Computed values

Al substituted on the Co site in the B20 CoSi(001)/O-terminated low-quartz SiO₂(0001) coincidence interface, solute in place of Co, 1.3 Å away from the interface plane, areal density one solute per 1.54 nm², 8:7 cell matching, rotation angle 0°, SiO₂ in-plane strains of 2.9% and 1.8% / DFT-r2SCAN (remark: not checked against measurements; an idealized interface, with no sites tried inside the SiO2; the partner has distorted; the host has moments that may be an artifact; the interface was relaxed in a higher electronic state) / segregation energy relative to a substitutional site in bulk CoSi (negative = favorable segregation): -2.42 eV
Co substituting for Si at the B20 CoSi(001)/Ti-terminated TiN(111) coincidence interface, Si-site antisite (1.1 Å from the interface plane, one per 1.15 nm²), 6:15 commensurate cells, misorientation 0°, TiN strains 1.5% and -2.4% / DFT-r2SCAN (remark: not checked against measurements; an idealized interface, with no sites tried inside the TiN; the host has moments that may be an artifact; the interface was relaxed in a higher electronic state) / segregation energy relative to a substitutional site in bulk CoSi (negative = favorable segregation): -0.68 eV
Si substituting for Co at the coincidence interface of B20 CoSi(001) with Ti(0001), one antisite per 1.15 nm² of interface, 6:15 surface-cell match, rotation angle 0°, Ti under 3.4% and -0.5% in-plane strain / DFT-PBEsol (remark: not checked against measurements; an idealized interface, with no sites tried inside the Ti; the partner has distorted; a lower, rearranged form isn't counted; the interface was relaxed in a higher electronic state) / lowest segregation energy, referenced to a substitutional site in bulk CoSi (negative values favour segregation): -2.18 eV
S substituting for Co at the coincidence interface of B20 CoSi(001) with two sheets of graphene, solute coverage of one atom per 0.77 nm², surface unit cells matched 4:15, relative rotation 15°, 0.8% and -3% strain on graphene / RPBE+D4 (remark: not checked against measurements; an idealized interface, with no sites tried inside the graphene; the interface was relaxed in a higher electronic state; the solute relaxes over 1 Å off that site) / lowest segregation energy, referenced to a substitutional site in bulk CoSi (negative values favour segregation): -4.29 eV